{"formula": "Sn3MgBa3", "sg": "No. 63", "xc": "r²SCAN", "remark": "the magnetic order is undecided", "maximum atomic magnetic moment μ_max [μB]": 0.07, "volume magnetization μ0M [T]": 0.02, "spin polarization ratio at the Fermi energy (absolute value) [%]": 56}
{"formula": "Ga2Mn", "sg": "No. 2", "xc": "r2SCAN+rVV10", "maximum atomic magnetic moment μ_max [μB]": 3.44, "volume magnetization μ0M [T]": 0.00, "spin polarization ratio at the Fermi energy (absolute value) [%]": 0.00, "energy by which FM order is favored over the best competing order [meV per magnetic atom]": -175}